Pbcn TiO2 (001) slab model (α-PbO2 prototype, 2 cation layers, no substrate), indexing cell: 4.5 × 5.5 × 4.9 Å, adsorbates: none | PBEsol on r²SCAN+rVV10 geometries (remark: not checked against measurements; these methods wrongly put other TiO2 phases below rutile) | energy of the parent bulk crystal relative to bulk rutile (P42/mnm) -23.0 meV per cation
Pbcn SnO2 (001) slab model (α-PbO2 prototype, 4 cation layers, no substrate), indexing cell: 4.7 × 5.7 × 5.2 Å, adsorbates: none | r²SCAN on r²SCAN+rVV10 geometries (remark: not checked against measurements) | energy of the parent bulk crystal relative to bulk rutile (P42/mnm) 50.4 meV per cation
Pbcn GeO2 (001) slab model (α-PbO2 prototype, 2 cation layers, no substrate), indexing cell: 4.3 × 5.3 × 4.8 Å, adsorbates: none | LDA on r²SCAN+rVV10 geometries (remark: not checked against measurements) | energy of the parent bulk crystal relative to bulk rutile (P42/mnm) 91.3 meV per cation